DFT results

Crystal; Case; Functional; Remark; Initial-state contribution to the In 1s binding energy shift from the average over In atoms in the defect-free film [eV]; Initial-state indium 1s core-electron binding energy minus that of the same atom without the defect [eV]
amorphous In-Ga-Zn-O (In:Ga:Zn = 3:1:2); "In atom (bonded to 6 O; 3.27 Å from the defect) at interstitial H (charge -1; as H on metal; nearest metals In at 1.7 Å, In at 3.1 Å, In at 3.3 Å, Ga at 3.6 Å and Zn at 3.7 Å)"; DFT-r2SCAN; "not checked against measurements; a learned potential made the glass; usually not the lowest form at this charge; without the cell's charged background, about 0.2 eV higher per unit of positive charge; with the core hole its sign may differ"; 0.07; -0.09
amorphous InGaZnO4 (cooled at 270 K/ps); "In atom (bonded to 6 O; 3.64 Å from the defect) at an O vacancy holding one H (charge +1; as H on metal; the missing O was bonded to 1 In and 2 Zn; nearest metals Zn at 1.8 Å, In at 2.2 Å, Zn at 2.3 Å, In at 2.8 Å and Ga at 3.1 Å)"; DFT-r2SCAN; "not checked against measurements; a learned potential made the glass; includes a lasting rearrangement of the glass; without the cell's charged background, about 0.2 eV higher per unit of positive charge; with the core hole its sign may differ"; 0.47; 0.26
amorphous In-Ga oxide (In:Ga = 3:1); "In atom (bonded to 6 O; 3.78 Å from the defect) at an O vacancy holding one H (charge -1; as H on metal; the missing O was bonded to 3 In and 1 Ga; nearest metals In at 2.0 Å, Ga at 2.1 Å, In at 2.5 Å, In at 3.3 Å and In at 3.6 Å)"; DFT-r2SCAN; "not checked against measurements; a learned potential made the glass; it may ionize in a larger cell; metals trap two of the electrons, and in HSE06 such forms are almost never as stable as charge +1; includes a lasting rearrangement of the glass; without the cell's charged background, about 0.2 eV higher per unit of positive charge; with the core hole its sign may differ"; -0.52; -0.60
amorphous In-Ga-Zn oxide (In:Ga:Zn = 5:1:6); "In atom (with a share of the trapped electrons; neighbours O at 2.10, 2.12 and 2.15 Å; nearest metal Zn at 2.91 Å; 3.0 Å from the defect) at interstitial H (charge -1; as a hydroxyl; nearest metals In at 2.5 Å, In at 2.6 Å, Zn at 2.6 Å, Zn at 2.7 Å and In at 2.9 Å)"; DFT-r2SCAN; "not checked against measurements; a learned potential made the glass; it may ionize in a larger cell; metals trap two of the electrons, and in HSE06 such forms are almost never as stable as charge +1; includes a lasting rearrangement of the glass; without the cell's charged background, about 0.2 eV higher per unit of positive charge; with the core hole its sign may differ"; 0.34; 0.30
amorphous In-Ga-Zn-O (In:Ga:Zn = 1:1:2); "In atom (neighbours O at 2.06, 2.10, 2.28 and 2.33 Å; H at 1.72 Å; nearest metal Zn at 3.06 Å; 1.72 Å from the defect) at an O vacancy holding two H (charge +2; as one H on metal and a hydroxyl; the missing O was bonded to 2 In and 2 Zn; nearest metals In at 2.0 Å, Zn at 2.5 Å, In at 2.8 Å, Zn at 3.1 Å and Zn at 3.5 Å)"; DFT-r2SCAN; "not checked against measurements; a learned potential made the glass; without the cell's charged background, about 0.2 eV higher per unit of positive charge; with the core hole its sign may differ"; 0.42; 0.15
amorphous In-Zn-O with In:Zn = 5:1; "In atom (bonded to 5 O; 3.62 Å from the defect) at an O vacancy (charge +2; the missing O was bonded to 1 In and 2 Zn; nearest metals In at 2.4 Å, Zn at 2.4 Å, Zn at 2.7 Å, In at 3.6 Å and In at 3.7 Å)"; DFT-r2SCAN; "not checked against measurements; a learned potential made the glass; without the cell's charged background, about 0.2 eV higher per unit of positive charge; with the core hole its sign may differ"; 0.16; 0.12
amorphous In-Ga-Zn-O (In:Ga:Zn = 5:1:3); "In atom (bonded to 5 O; 3.29 Å from the defect) at an O vacancy holding one H (charge +1; as H on metal; the missing O was bonded to 3 In and 1 Zn; nearest metals In at 1.9 Å, In at 2.5 Å, In at 2.5 Å, Zn at 2.6 Å and In at 3.3 Å)"; DFT-r2SCAN; "not checked against measurements; a learned potential made the glass; includes a lasting rearrangement of the glass; without the cell's charged background, about 0.2 eV higher per unit of positive charge; with the core hole its sign may differ"; -0.03; -0.23
amorphous In-Ga-Zn-O (In:Ga:Zn = 2:1:1); "In atom (bonded to 5 O; to 6 O without the defect; 2.64 Å from the defect) at an O vacancy holding two H (charge +2; as one H on metal and a hydroxyl; the missing O was bonded to 2 In and 2 Zn; nearest metals Zn at 1.9 Å, In at 2.2 Å, In at 2.2 Å, Zn at 2.6 Å and Zn at 3.5 Å)"; DFT-r2SCAN; "not checked against measurements; a learned potential made the glass; without the cell's charged background, about 0.2 eV higher per unit of positive charge; with the core hole its sign may differ"; -0.01; 0.40